Calculated properties

compound & case & theory & remark & acceptor ionization energy (0/−1) [eV] & trap depth E$_{c}$ − E$_{t}$ (0/−1) [eV] & measured \\
\hline
4H-SiC & Si-site Ga, on the 2b site with 4 C neighbours at a mean 1.89 Å & r2SCAN with HSE06 band edges + a polaron self-interaction correction & may be too deep; the host's gap may be too narrow; this method missed its lab check & 0.37 & 2.77 & SiC (4H, P63mc): defect level above the valence band = 0.3 eV (for Ga, acceptor) \\